Calculated properties

r²SCAN on r²SCAN+rVV10 geometries predicts that a surface O atom (bonded to H and Si, and to Hf of the adsorbate; level with the adsorbate-free surface's top heavy atom) beside the adsorbed product of the step Hf-O-H* + SiMe3(NMe2) → Hf-O-SiMe3* + HNMe2 (earlier: HfCl4 binds at O-H and loses Cl as HCl, then H2O replaces the grafted group's Cl with OH, releasing HCl (three times)) on SiO2(101) (α-cristobalite, single SiOH: 4.9 nm⁻²) (adsorbed at a surface density of 0.61 × 10¹⁴ per cm²) (remark: the product may have lower forms) has a net Bader charge of the oxygen atom in the ground state of -1.49 e and a Bader charge on O in the core-hole state, including the charge of the hole of -0.90 e. r²SCAN on r²SCAN+rVV10 geometries predicts that a surface O atom (bonded to 2 Hf, and to Mo of the adsorbate; 0.2 Å above the adsorbate-free surface's top heavy atom) beside the adsorbed product of the step MoO2Cl2 → MoO2Cl* + Cl* on clean (-111)-oriented monoclinic HfO2 surface (adsorbed at a surface density of 0.76 × 10¹⁴ per cm²) (remark: the product may have lower forms) has a net Bader charge of the oxygen atom in the ground state of -1.12 e and a Bader charge on O in the core-hole state, including the charge of the hole of -0.73 e.